How well do first-principles methods describe MgO (Fm-3m)?

Formation energy: calculated: a learned potential, on a structure that the potential relaxed and DFT didn't, by a learned potential, on a structure that it relaxed and DFT didn't -3.124 eV/atom | measured: -143.9 kcal/mol, or -3.12 eV/atom (formation enthalpy, rock salt)